DFT results

trigonal SrV2F6 (P-31m) | r²SCAN+U | abs(C_Q) for V: 0.452 MHz | highest V NQR frequency: 0.097 MHz | EFG V_zz (F): -4.62 ×10²¹ V/m² | η_Q(F): 0.24
tetragonal U2SnN2 (I4/mmm) | r2SCAN | mean net atomic charge of U from Bader analysis: 2.03 e | mean net atomic charge of Sn from Bader analysis: -1.01 e | mean net atomic charge of N from Bader analysis: -1.53 e
orthorhombic LaPdGe2 (Immm) | r2SCAN | electronic density of states at the Fermi level N(E_F): 0.36 per eV per atom
tetragonal HfZrMoPt (P4mm) | r2SCAN | volume-normalized absorption cross section of a small nanosphere in water (400–700 nm): 12 μm²/μm³ | volume-normalized absorption cross section of a small nanosphere in water (700–1350 nm): 4.5 μm²/μm³
orthorhombic CaPtSi2 (Cmcm) | r2SCAN | nearest-neighbour Pt–Si distance: 2.40 Å | nearest-neighbour Ca–Si distance: 3.15 Å
orthorhombic TaMo7 (Cmmm) | r2SCAN | electronic density of states at the Fermi level N(E_F): 0.48 per eV per atom
tetragonal Sc5Mg2Rh2Pt (P4/mbm) | r2SCAN | electronic density of states at the Fermi level N(E_F): 0.88 per eV per atom
tetragonal Sc3TiCu2 (P4mm) | r2SCAN | hyperbolic bandwidth: 0.00 eV | mean imaginary dielectric constant ε₂ due to interband transitions at wavelengths of 800 to 2500 nm: 36
K3OsO4(OH)2 (P21/m) | r2SCAN | m_e* (4° from [100]): 18 mₑ | electron effective mass along [010]: 20 mₑ
La2LuSbO7 (Imma) | r2SCAN | effective mass of holes in the a direction: 0.63 mₑ | hole effective mass along the b axis: 3.1 mₑ | effective hole mass along the crystallographic c axis: 6.9 mₑ
monoclinic C4H3FN2O2 (P21/c) | r²SCAN+rVV10 | E_f: -0.60 eV per atom
monoclinic Ca3MgI2Br6 (C2/m) | r²SCAN+rVV10 | mean net atomic charge of Ca from Bader analysis: 1.55 e | mean net atomic charge of Mg from Bader analysis: 1.72 e | mean net atomic charge of I from Bader analysis: -0.74 e | mean net atomic charge of Br from Bader analysis: -0.82 e